When an In atom (bonded to 5 O at 2.05 to 2.17 Å) in a-InGaZnO (In:Ga:Zn = 10:1:1) (defect-free, melt-quenched sample 3) is calculated with LAK on r2SCAN geometries (remark: such values missed their lab check, which had only other elements; a learned potential made the glass), the ¹¹⁵In nuclear quadrupole coupling constant (C_Q) is 281 MHz.

When an In atom (bonded to 6 O at 2.14 to 2.37 Å) in a-InGaZnO (In:Ga:Zn = 2:2:1) (defect-free, melt-quenched sample 7) is calculated with r2SCAN with semicore states (remark: such values missed their lab check, which had only other elements; a learned potential made the glass), the ¹¹⁵In nuclear quadrupole coupling constant (C_Q) is -149 MHz.

When an In atom (bonded to 5 O; to 6 O without the defect; 3.59 Å from the defect) at an O vacancy (charge +2; the missing O was bonded to 3 In and 1 Zn; nearest metals Zn at 1.9 Å, In at 2.3 Å, In at 2.4 Å, In at 2.6 Å and In at 3.4 Å) in a-InGaZnO (In:Ga:Zn = 3:1:2) is calculated with DFT (r2SCAN) (remark: such values missed their lab check, which had only other elements; a learned potential made the glass; includes a lasting rearrangement of the glass), the ¹¹⁵In nuclear quadrupole coupling constant (C_Q) is -192 MHz and the EFG asymmetry parameter η is 0.72.

When an In atom (with a share of the trapped electrons; neighbours O at 2.11 and 2.26 Å; nearest metal Ga at 2.91 Å; 2.31 Å from the defect) at an O vacancy holding one H (charge -1; as H on metal; the missing O was bonded to 1 In, 1 Ga and 2 Zn; nearest metals Zn at 1.9 Å, Ga at 1.9 Å, In at 2.3 Å, Zn at 2.4 Å and Ga at 3.5 Å) in amorphous InGaZnO4 of low density (5.53 g/cm³) is calculated with HSE06 on r2SCAN geometries (remark: such values missed their lab check, which had only other elements; a learned potential made the glass; it may ionize in a larger cell; metals trap two of the electrons, and in HSE06 such forms are almost never as stable as charge +1; the sign means little, as η is near 1), the ¹¹⁵In nuclear quadrupole coupling constant (C_Q) is -433 MHz and the EFG asymmetry parameter η is 0.91.

When an In atom (bonded to 6 O; 3.57 Å from the defect) at an O vacancy holding one H (charge +1; as H on metal; the missing O was bonded to 3 In and 1 Zn; nearest metals In at 2.1 Å, In at 2.3 Å, Zn at 2.4 Å, In at 2.7 Å and Zn at 3.1 Å) in a-InGaZnO (In:Ga:Zn = 4:2:3) is calculated with HSE06 on r2SCAN geometries (remark: such values missed their lab check, which had only other elements; a learned potential made the glass), the ¹¹⁵In nuclear quadrupole coupling constant (C_Q) is 236 MHz.

We ran HSE06 on r2SCAN geometries on an In atom (neighbours O at 2.04, 2.06, 2.13, 2.15 and 2.27 Å; nearest metal In at 3.17 Å; 2.32 Å from the defect) at interstitial H (charge +1; as a hydroxyl; nearest metals In at 2.3 Å, In at 2.5 Å, In at 2.6 Å, Ga at 2.6 Å and In at 3.2 Å) in a-InGaZnO (In:Ga:Zn = 5:1:3) (remark: such values missed their lab check, which had only other elements; a learned potential made the glass; the sign means little, as η is near 1) and found that its ¹¹⁵In nuclear quadrupole coupling constant (C_Q) is 256 MHz and its EFG asymmetry parameter η is 0.94.

We ran LAK on r2SCAN geometries on an In atom (bonded to 5 O; 3.90 Å from the defect) at interstitial H (charge -1; as a hydroxyl; nearest metals In at 2.3 Å, Zn at 2.4 Å, In at 2.6 Å, In at 2.7 Å and In at 3.4 Å) in amorphous In-Ga-Zn oxide (In:Ga:Zn = 4:1:1) (remark: such values missed their lab check, which had only other elements; a learned potential made the glass; it may ionize in a larger cell; metals trap two of the electrons, and in HSE06 such forms are almost never as stable as charge +1; includes a lasting rearrangement of the glass) and found that its ¹¹⁵In nuclear quadrupole coupling constant (C_Q) is -207 MHz.

We ran DFT (r2SCAN) on an In atom (bonded to 5 O; 3.99 Å from the defect) at interstitial H (charge +1; as a hydroxyl; nearest metals Zn at 2.5 Å, In at 2.5 Å, Ga at 2.6 Å, Zn at 2.7 Å and Zn at 3.0 Å) in amorphous In-Ga-Zn oxide (In:Ga:Zn = 5:1:6) (remark: such values missed their lab check, which had only other elements; a learned potential made the glass; includes a lasting rearrangement of the glass) and found that its ¹¹⁵In nuclear quadrupole coupling constant (C_Q) is -222 MHz and its EFG asymmetry parameter η is 0.63.

When an In atom (bonded to 6 O at 2.16 to 2.23 Å) in amorphous In-Zn oxide (In:Zn = 1:3) (defect-free, quenched sample 2) is calculated with r2SCAN with semicore states (remark: such values missed their lab check, which had only other elements; a learned potential made the glass), the ¹¹⁵In nuclear quadrupole coupling constant (C_Q) is -126 MHz.

We ran LAK on r2SCAN geometries on an In atom (bonded to 5 O; 3.55 Å from the defect) at an O vacancy holding one H (charge -1; as H on metal; the missing O was bonded to 1 In, 2 Ga and 1 Zn; nearest metals Ga at 1.8 Å, In at 2.0 Å, In at 2.2 Å, Zn at 2.5 Å and In at 3.2 Å) in a-InGaZnO (In:Ga:Zn = 1:2:1) (remark: such values missed their lab check, which had only other elements; a learned potential made the glass; the structure isn't a minimum in HSE06; metals trap two of the electrons, and in HSE06 such forms are almost never as stable as charge +1) and found that its ¹¹⁵In nuclear quadrupole coupling constant (C_Q) is 310 MHz.

When an In atom (bonded to 6 O; 3.76 Å from the defect) at interstitial H (charge -1; as H on metal; nearest metals In at 1.8 Å, In at 1.9 Å, Zn at 2.2 Å, Zn at 2.9 Å and Zn at 3.2 Å) in a-InGaZnO (In:Ga:Zn = 1:1:2) is calculated with HSE06 on r2SCAN geometries (remark: such values missed their lab check, which had only other elements; a learned potential made the glass; usually not the lowest form at this charge; includes a lasting rearrangement of the glass), the ¹¹⁵In nuclear quadrupole coupling constant (C_Q) is 168 MHz.

We ran HSE06 on r2SCAN geometries on an In atom (bonded to 6 O; 3.18 Å from the defect) at interstitial H (charge -1; as a hydroxyl; nearest metals Ga at 2.5 Å, In at 2.6 Å, In at 2.8 Å, In at 2.9 Å and In at 3.0 Å) in amorphous In-Ga oxide (In:Ga = 1:1) (remark: such values missed their lab check, which had only other elements; a learned potential made the glass; metals trap two of the electrons, and in HSE06 such forms are almost never as stable as charge +1; includes a lasting rearrangement of the glass; the sign means little, as η is near 1) and found that its ¹¹⁵In nuclear quadrupole coupling constant (C_Q) is 217 MHz.

When an In atom (bonded to 5 O; 2.95 Å from the defect) at an O vacancy holding one H (charge -1; as H on metal; the missing O was bonded to 3 In; nearest metals In at 2.1 Å, In at 2.1 Å, In at 2.2 Å, Ga at 3.3 Å and In at 3.3 Å) in amorphous In-Ga-Zn oxide (In:Ga:Zn = 2:1:2) is calculated with HSE06 on r2SCAN geometries (remark: such values missed their lab check, which had only other elements; a learned potential made the glass; metals trap two of the electrons, and in HSE06 such forms are almost never as stable as charge +1), the ¹¹⁵In nuclear quadrupole coupling constant (C_Q) is 159 MHz.

When an In atom (bonded to 5 O; 3.08 Å from the defect) at an O vacancy (charge 0; the missing O was bonded to 3 Ga; nearest metals Ga at 1.5 Å, Ga at 1.6 Å, Ga at 2.3 Å, In at 3.1 Å and Ga at 3.4 Å) in amorphous oxide of In and Ga in the atomic ratio 1:5 is calculated with LAK on r2SCAN geometries (remark: such values missed their lab check, which had only other elements; a learned potential made the glass), the ¹¹⁵In nuclear quadrupole coupling constant (C_Q) is -191 MHz.

When an In atom (bonded to 5 O; 2.98 Å from the defect) at an O vacancy holding one H (charge -1; as H on metal; the missing O was bonded to 3 In and 1 Ga; nearest metals Ga at 1.3 Å, In at 1.7 Å, In at 2.6 Å, In at 2.6 Å and In at 3.7 Å) in amorphous In-Ga oxide (In:Ga = 3:1) is calculated with LAK on r2SCAN geometries (remark: such values missed their lab check, which had only other elements; a learned potential made the glass; metals trap two of the electrons, and in HSE06 such forms are almost never as stable as charge +1), the ¹¹⁵In nuclear quadrupole coupling constant (C_Q) is 371 MHz.

When an In atom (bonded to 5 O; 3.44 Å from the defect) at interstitial H (charge -1; as H on metal; nearest metals In at 1.7 Å, Zn at 2.3 Å, Ga at 3.0 Å, In at 3.4 Å and In at 3.4 Å) in a-InGaZnO (In:Ga:Zn = 2:1:1) is calculated with DFT (r2SCAN) (remark: such values missed their lab check, which had only other elements; a learned potential made the glass; usually not the lowest form at this charge), the ¹¹⁵In nuclear quadrupole coupling constant (C_Q) is 183 MHz and the EFG asymmetry parameter η is 0.20.

When an In atom (bonded to 5 O and 1 H; to 6 O without the defect; 2.08 Å from the defect) at an O vacancy holding two H (charge +2; as one H on metal and a hydroxyl; the missing O was bonded to 1 In and 2 Ga; nearest metals Ga at 1.8 Å, In at 2.1 Å, Ga at 2.2 Å, In at 3.3 Å and Ga at 3.6 Å) in amorphous In-Ga oxide (In:Ga = 1:2) is calculated with HSE06 on r2SCAN geometries (remark: such values missed their lab check, which had only other elements; a learned potential made the glass; the structure isn't a minimum in HSE06), the ¹¹⁵In nuclear quadrupole coupling constant (C_Q) is 396 MHz.

When an In atom (neighbours O at 2.07, 2.14, 2.16, 2.17 and 2.22 Å; nearest metal Zn at 2.86 Å; 2.66 Å from the defect) at interstitial H (charge +1; as a hydroxyl; nearest metals Zn at 2.4 Å, Zn at 2.6 Å, Zn at 2.6 Å, In at 2.7 Å and In at 2.8 Å) in amorphous oxide of In and Zn in the atomic ratio 1:2 is calculated with DFT (r2SCAN) (remark: such values missed their lab check, which had only other elements; a learned potential made the glass), the ¹¹⁵In nuclear quadrupole coupling constant (C_Q) is 159 MHz and the EFG asymmetry parameter η is 0.73.

When an In atom (bonded to 5 O; 3.33 Å from the defect) (the lower in coupling of 2 such) at an O vacancy holding one H (charge -1; as H on metal; the missing O was bonded to 2 In, 1 Ga and 1 Zn; nearest metals In at 2.0 Å, Zn at 2.0 Å, Ga at 2.5 Å, In at 2.6 Å and Zn at 3.1 Å) in amorphous In-Ga-Zn oxide (In:Ga:Zn = 1:3:6) is calculated with HSE06 on r2SCAN geometries (remark: such values missed their lab check, which had only other elements; a learned potential made the glass; the structure isn't a minimum in HSE06; metals trap two of the electrons, and in HSE06 such forms are almost never as stable as charge +1; includes a lasting rearrangement of the glass; the sign means little, as η is near 1), the ¹¹⁵In nuclear quadrupole coupling constant (C_Q) is -222 MHz.

We ran DFT (r2SCAN) on an In atom (bonded to 5 O at 2.07 to 2.27 Å) (the lower in coupling of 2 such) in amorphous oxide of In and Zn in the atomic ratio 5:1 (defect-free, melt-quenched sample 2) (remark: such values missed their lab check, which had only other elements; a learned potential made the glass) and found that its ¹¹⁵In nuclear quadrupole coupling constant (C_Q) is -113 MHz and its EFG asymmetry parameter η is 0.41.

We ran LAK on r2SCAN geometries on an In atom (bonded to 5 O; 1.98 Å from the defect) at an O vacancy (charge +2; the missing O was bonded to 2 In and 2 Zn; nearest metals In at 2.0 Å, In at 2.2 Å, Zn at 2.7 Å, Zn at 3.2 Å and Zn at 3.7 Å) in amorphous In-Ga-Zn oxide (In:Ga:Zn = 1:3:2) (remark: such values missed their lab check, which had only other elements; a learned potential made the glass) and found that its ¹¹⁵In nuclear quadrupole coupling constant (C_Q) is -153 MHz.

We ran r2SCAN with semicore states on an In atom (bonded to 4 O at 2.05 to 2.12 Å) in amorphous In2O3 (defect-free, quenched sample 1) (remark: such values missed their lab check, which had only other elements; a learned potential made the glass) and found that its ¹¹⁵In nuclear quadrupole coupling constant (C_Q) is 207 MHz.

We ran DFT (r2SCAN) on an In atom (with a share of the trapped electrons; neighbours O at 2.10, 2.12, 2.16 and 2.35 Å; nearest metal Ga at 2.74 Å; 1.77 Å from the defect) at an O vacancy holding one H (charge -1; as H on metal; the missing O was bonded to 1 In and 2 Ga; nearest metals Ga at 1.7 Å, In at 1.8 Å, Ga at 2.3 Å, Ga at 3.2 Å and Ga at 3.3 Å) in amorphous In-Ga-Zn oxide (In:Ga:Zn = 1:4:1) (remark: such values missed their lab check, which had only other elements; a learned potential made the glass; metals trap two of the electrons, and in HSE06 such forms are almost never as stable as charge +1) and found that its ¹¹⁵In nuclear quadrupole coupling constant (C_Q) is -151 MHz and its EFG asymmetry parameter η is 0.53.

When an In atom (bonded to 5 O; 3.81 Å from the defect) at an O vacancy holding one H (charge +1; as H on metal; the missing O was bonded to 3 In and 1 Ga; nearest metals Ga at 2.0 Å, In at 2.3 Å, In at 2.4 Å, In at 2.5 Å and In at 2.9 Å) in amorphous In-Ga-Zn oxide (In:Ga:Zn = 3:1:1) is calculated with DFT (r2SCAN) (remark: such values missed their lab check, which had only other elements; a learned potential made the glass), the ¹¹⁵In nuclear quadrupole coupling constant (C_Q) is 168 MHz and the EFG asymmetry parameter η is 0.45.